Computed values

- CdCa2SbBr3 (space group P4/mmm): HSEsol calculated electronic band gap 0.00 eV
- LaH2I (space group R-3m), two-dimensional crystal, N = 2 layers: r2SCAN+rVV10 calculated electronic band gap 2.57 eV
- Mo2Ta2S7Te (space group P3m1), neutral antisite Ta on the Mo sublattice (site 2 of 2), 36-atom cell, μi = μi(pure element): MACE-MPA-0 (machine-learned potential) (remark: doubtful: it includes the strain energy of another functional's geometry) ΔEf -0.54 eV
- Ga5InP4As2 (space group C222), Si-on-Ga substitution (site 1 of 3), 1/10 substitution: r²SCAN cell length a 5.634 Å, b 16.56 Å, lattice parameter c 5.634 Å, mean dopant-site bond length (CN = 4) 2.353 Å, relative variation of the volume per atom -0.098 %
- SrAs (space group P-6m2), (11-20) facet, 7.2 Å thick: PET-OMat-S (machine-learned potential) surface formation energy 0.66 J m⁻²
- RuHfSi (space group Pnma), (100) facet, 15.9 Å thick: HSE vacuum work function 4.73 eV
- YCa4Se5 (space group I4/m), (110) facet, 13.0 Å thick: r2SCAN+rVV10 vacuum work function 2.05 eV
- FeTi2O5 (space group Cmcm), (001) surface, 10.0 Å film: HLE16 E_vac − E_CBM 5.56 eV
- La3Cu (space group Pnma), (100) surface, 7.0 Å film: HSE vacuum work function 2.81 eV
- WIr7 (space group Fm-3m), neutral W-on-Ir antisite (next to 12 Ir), 32-atom cell: vdW-DF-C09 electronic density of states near the Fermi level (within about 0.4 eV) 0.765 states/eV per atom
- Ga5BAs6 (space group Pm): GGA-PBEsol (remark: doubtful: the gap is so narrow that the bands may be inverted) harmonic mean of the directional hole effective masses 0.083 m_e
- TaKN2 (space group I-42d): GGA-PBEsol θD from the mean sound velocity 283.9 K
- Na6CdGe2 (space group C2/m), (010) surface, 10.4 Å film: MGGAC E_vac − E_VBM 3.26 eV
- MoMgF6 (space group C2/m): HSE03 (remark: doubtful) harmonic mean of the directional hole effective masses 6.538 m_e
- Pd2Te, (001) surface slab, roughly 12 Å in thickness, outermost Pd sites occupied by Ni: GGA-PBEsol mean nearest-neighbor separation 2.583 Å, distance between the outermost atomic planes 10.10 Å, shortest interatomic distance between a substituted site and the remainder of the film 2.486 Å
- PtTiBa (space group P4/nmm), Ag-on-Pt substitution, 1/8 substitution: MS0 (remark: doubtful: it includes the strain energy of another functional's geometry) energy of substitution 2.31 eV
- beta-zinc molybdenum oxide, Hg-on-Zn substitution, 1/4 substitution: AM05 calculated max. energy gap near EF 1.907 eV, calculated HOMO-LUMO energy gap ΔEHL 1.907 eV [lab value: undoped ZnMoO4 (wolframite, P2/c): band gap = 3.22 eV]
- FrK2As (space group Fm-3m): HISS calculated electronic band gap 1.39 eV
- LuBiO4 (space group P2/c), (001) surface, 10.8 Å film: HISS E_vac − E_VBM 9.06 eV
- Cu2PdPt, (110) surface slab, roughly 8 Å in thickness, outermost Cu sites occupied by Mg: HSEsol electronic density of states near the Fermi level (within about 0.2 eV) 0.242 states/eV per atom
- CaGa2SiN4 (space group I-42m), (100) surface, 4.9 Å film: GGA-PBEsol surface formation energy 2.01 J m⁻²
- CdCsAs (space group P4/nmm): M06-2X calculated electronic band gap 2.96 eV
- rock-salt plutonium antimonide, (110) facet, 10.9 Å thick: BLYP vacuum work function 3.35 eV
- PbSn3Zn2Rh8Fe2 (space group I4/mmm): GGA-PBEsol density 11.35 g cm⁻³, mean nearest-neighbor separation 2.687 Å, cell length a 5.911 Å, lattice parameter c 13.64 Å, Pb–neighbour distance averaged over the 12 closest atoms 2.800 Å, Sn–neighbour distance averaged over the 12 closest atoms 2.778 Å